## CsLiPdH2 (I4mm, No. 107)
PET-MAD-S 1.6 (machine-learned potential) results
lowest ω_opt(Γ) (< 0 if imaginary): -128.1 cm⁻¹

## Ti2PdNi3Al2 (P-4m2, No. 115), +3% shear deformation between [001] and [100]
DFT-r2SCAN results
density of states within about 0.2 eV of the Fermi energy: 0.752 states/eV per atom
energy difference ΔE with respect to the unstrained lattice: 2.448 meV per atom
shearing stress (τ): 2.321 GPa

## CsHI2 (I4/mcm)
DFT-r2SCAN results
lowest ω_opt(Γ) (< 0 if imaginary): 18.66 cm⁻¹
mean clamped-ion dielectric constant: 3.067
long-wavelength refractive index n∞ averaged over polarisation directions: 1.751
birefringence (ne − no): -0.215

## hexagonal Pd2Ge
PET-OMAD-S (machine-learned potential) results
formation enthalpy: -0.6 eV per atom

## Pb3CdSe3Te (R3m, No. 160)
DFT-r2SCAN results
remark: without LO-TO splitting
maximum zone-center phonon frequency (no LO-TO splitting): 150 cm⁻¹

## Hg5SeTe4 (Imm2, No. 44)
DFT-PBEsol results
G_Hill: 14.13 GPa
VRH-averaged elastic modulus E: 38.24 GPa
Poisson's ratio (Voigt–Reuss–Hill average): 0.353
isotropic aggregate VP: 2.799 km/s
transverse wave speed cT in a polycrystalline solid: 1.334 km/s
Debye temperature ΘD from the average sound velocity: 138.8 K

## sulfuric acid (H2SO4) (C2/c, No. 15)
HSE06+D3(BJ) results
calculated lowest direct bandgap: 8.707 eV

## BaCaMg (Imma)
AM05 results
remark: doubtful: it includes the strain energy of another functional's geometry
formation enthalpy: 0.0 eV per atom

## AgGaGeO4 (I-4)
DFT-r2SCAN results
mass per unit volume: 5.056 g/cc
average nearest-neighbor distance: 1.855 Å
lattice parameter along the a axis: 5.148 Å
unit-cell edge length c: 7.788 Å
mean distance d_avg of the 4 nearest atoms from the Ga site: 1.838 Å

## cadmium telluride (CdTe) (R3m, No. 160)
SCAN+rVV10 results
formation enthalpy: -0.4 eV per atom
lab value: CdTe (F-43m): formation enthalpy = -24 kcal/mol (300 K)

## Zn2Hg2SeTe3 (P3m1, No. 156), -0.8% (10-10) biaxial strain
PET-MAD-S 1.6 (machine-learned potential) results
V/N: 30 A^3/atom

## CsKSe (P42/mmc, No. 131)
MACE-MPA-0 (machine-learned potential) results
second-order elastic constant C44: 8.03 GPa
Poisson's ratio (Voigt–Reuss–Hill average): 0.277
isotropic aggregate VP: 3.257 km/s
transverse wave speed cT in a polycrystalline solid: 1.808 km/s
Debye temperature ΘD from the average sound velocity: 166.4 K

## PdNi2InSb (P3m1, No. 156), at p = 2.5 GPa
DFT-HSE06 results
lowest ω_opt(Γ) (< 0 if imaginary): 91.93 cm⁻¹

## lutetium niobate (LuNbO4) (I41/amd, No. 141), at p = 6 GPa
DFT-PBEsol results
calculated bandgap: 4.0 eV

## CoPt4 (I4/m, No. 87)
rVV10 results
V/N: 15 A^3/atom

## NiAgIn4 (P4/mmm, No. 123)
DFT-r2SCAN results
V/N: 22 A^3/atom

## Rb2WO2F4 (C2/m, No. 12)
DFT-PBEsol results
remark: without LO-TO splitting
maximum zone-center phonon frequency (no LO-TO splitting): 850 cm⁻¹

## Sc4Fe3RuIn4 (Imm2, No. 44)
PET-OMat-S (machine-learned potential) results
formation enthalpy: -0.2 eV per atom

## LiIrO2 (P-3m1, No. 164)
DFT-PBEsol results
average electron effective mass: 0.76 mₑ

## BaCd2AuZn (I4mm, No. 107)
HISS results
density of states within about 0.2 eV of the Fermi energy: 0.530 states/eV per atom

## CsIrTe2 (P63/mmc, No. 194)
DFT-HSE06 results
calculated lowest direct bandgap: 1.626 eV

## Ti4O (Pm-3m, No. 221), at the lattice parameters of Zr4O
WC results
density of states within about 0.2 eV of the Fermi energy: 1.137 states/eV per atom

## BaSr2Zn3O6 (C2, No. 5), at p = 3 GPa
PET-OMAD-S (machine-learned potential) results
V/N: 15 A^3/atom

## HfCuGa (P-6m2)
SCAN+rVV10 results
density of states within about 0.4 eV of the Fermi energy: 0.339 states/eV per atom

## Na2TeBr4I2 (C2/m, No. 12)
DFT-r2SCAN results
remark: without LO-TO splitting
maximum zone-center phonon frequency (no LO-TO splitting): 184 cm⁻¹

## V3MoS5Se3 (P3m1)
rVV10 results
V/N: 19 A^3/atom

## Ga2AlP3 (I-4m2, No. 119), +3% biaxial strain in (001), no Poisson relaxation
DFT-r2SCAN results
energy difference ΔE with respect to the unstrained lattice: 21.12 meV per atom
average in-plane normal stress (+ tensile, − compressive): 5.365 GPa

## HfSn3S6Se2 (R-3m, No. 166)
SCAN results
calculated lowest direct bandgap: 0.925 eV

## B5N2P2As (I-4m2), at 2.5 GPa
GFN1-xTB (tight binding) results
V/N: 10 A^3/atom

## NbFe2Ni (P4/mmm, No. 123), at p = 2.5 GPa
DFT-PBEsol results
V/N: 12 A^3/atom

## HfTiNbPd (P4mm, No. 99)
DFT-PBEsol results
remark: without LO-TO splitting
maximum zone-center phonon frequency (no LO-TO splitting): 250 cm⁻¹

## TiAg3Te4 (P-43m, No. 215)
MACE-MPA-0 (machine-learned potential) results
formation enthalpy: -0.3 eV per atom